Simulation summary

- NO adsorbed on Mo(110) precovered with 8.9 Cl per nm², 1.12 nm² cell: optB88-vdW//rev-vdW-DF2 (remark: the same calculation in rev-vdW-DF2 missed its lab check on clean surfaces) E_ads (negative if bound) -2.18 eV, ΔE_ads relative to the clean surface (positive = weaker adsorption) 1.62 eV
- Ru(tmm)(CO)3 adsorbed on Al-terminated RuAl(100) precovered with 22.3 Ru per nm², 1.61 nm² cell, tmm: trimethylenemethane: RPBE//rev-vdW-DF2 (remark: the same calculation in rev-vdW-DF2 missed its lab check on clean surfaces; an adsorbed state may be short-lived; it may split as it lands; the search may have missed a lower arrangement of the layer) E_ads (negative if bound) -3.01 eV
- OH on unterminated Si(111)-(2×2) adatom/rest-atom surface, not dissociated, surface concentration 0.65E14 cm-2: RPBE-D3//r²SCAN+rVV10 (remark: the same calculation in r2SCAN+rVV10 missed its lab check; the gap nearly closes, so it's sensitive to the cell and method) adsorption energy E_ads (negative = exothermic) -4.13 eV
- WBr5 adsorbed on Si-terminated tetragonal WSi2(112) precovered with 5.6 Br per nm², 1.24 nm² cell: optB88-vdW//rev-vdW-DF2 (remark: the same calculation in rev-vdW-DF2 missed its lab check on clean surfaces; the surface itself rearranges; the layer rearranges into a higher form than its reference, and a lower one may exist; the layer has a lower arrangement that the search missed) E_ads (negative if bound) -0.62 eV
- adsorbed MoCl4 on the Si-terminated tetragonal-phase MoSi2(112) slab with a preadsorbed CH3 coverage of 6.5 nm⁻², 1.24 nm² surface supercell: optB88-vdW//rev-vdW-DF2 (remark: the same calculation in rev-vdW-DF2 missed its lab check on clean surfaces; the surface itself rearranges; the layer rearranges into a higher form than its reference, and a lower one may exist; the layer has a lower arrangement that the search missed; may include a further rebuilding of the surface) E_ads (negative if bound) -0.92 eV
- Ru(acetylacetonato)3 on (0001)-oriented Ru with predeposited B at an areal density of 23.9 atoms/nm², 1.59 nm² cell, acac: acetylacetonate: optB88-vdW//rev-vdW-DF2 (remark: the same calculation in rev-vdW-DF2 missed its lab check on clean surfaces; the search may have missed a lower arrangement of the layer) E_ads (negative if bound) -1.98 eV, ΔE_ads relative to the clean surface (positive = weaker adsorption) 1.10 eV
- Si3H8 on Ni/Si-terminated NiSi(111) with 1.9 Me-amd nm⁻² preadsorbed, 1.54 nm² cell, Me-amd: N,N'-dimethylacetamidinate: rev-vdW-DF2 (remark: this method missed its lab check on clean surfaces; the layer rearranges into a higher form than its reference, and a lower one may exist; an adsorbed state may be short-lived; it may split as it lands; the search may have missed a lower arrangement of the layer) E_ads (negative if bound) -0.49 eV
- Si2H6 adsorbed on Ni-terminated δ-Ni2Si(100) (axes b < a < c) precovered with 13.4 Si per nm², 1.05 nm² cell: optB88-vdW//rev-vdW-DF2 (remark: the same calculation in rev-vdW-DF2 missed its lab check on clean surfaces) E_ads (negative if bound) -0.53 eV
- Ta(NMe2)5 adsorbed on fluorinated wurtzite ZnO(10-10), with 11.9 F per nm², coverage 0.50 per nm², intact: HSE06-D3//r²SCAN+rVV10 (remark: not checked against measurements; the gap nearly closes, so it's sensitive to the cell and method; the surface is metastable, as it has a lower form; a bond of the surface opens) adsorption energy E_ads (negative = exothermic) -2.05 eV
- AlH2(Me-amd) adsorbed on the Cu(111) surface, Me-amd: N,N'-dimethylacetamidinate: r²SCAN+rVV10//rev-vdW-DF2 (remark: the same calculation in rev-vdW-DF2 missed its lab check; some starts fell apart, so it may be short-lived) E_ads (negative if bound) -1.71 eV, reaction energy to form it from solid aluminum and gaseous CH4, NH3 and H2 3.05 eV
- SiH3CH3/NiSi2(111) (Si-terminated, Si precoverage 15.6 nm⁻²), 1.15 nm² surface supercell: rev-vdW-DF2 (remark: this method missed its lab check on clean surfaces) E_ads (negative if bound) -0.24 eV, ΔE_ads relative to the clean surface (positive = weaker adsorption) 0.04 eV
- enol Hhfac adsorbed on bare Pt(111), not dissociated, surface concentration 0.94E14 cm-2: rev-vdW-DF2 (remark: the same calculation in r2SCAN+rVV10 missed its lab check) adsorption energy E_ads (negative = exothermic) -1.13 eV